Computed values

r2SCAN predicts that MoTiMgO6 (P3) has a volume of 11.0 A^3/atom.
PBEsol predicts that GaTi6C5Sb (P3m1) has a bulk modulus K of 183 GPa.
HSE06 predicts that SnBa3O4 (Pmn21) has a magnetization M of 0.00 μ_B/atom.
r2SCAN predicts that Er2UPt9 (P4/mmm) has a formation enthalpy of -1.08 eV atom⁻¹.